Computed values

Task: estimate the r2SCAN result for orthorhombic BaSr2Zn4 in Immm.
Answer: energy of formation -0.19 eV/atom

Q: What does r2SCAN give for monoclinic CaTi2O5 in C2?
A: The energy of formation is -3.36 eV/atom.

Q: What does r²SCAN+U give for monoclinic SnV(PO4)2 in P21/m?
A: The energy of formation is -2.32 eV/atom.

Task: estimate the r2SCAN result for monoclinic CaYAuSe3 in P21/m.
Answer: energy of formation -1.65 eV/atom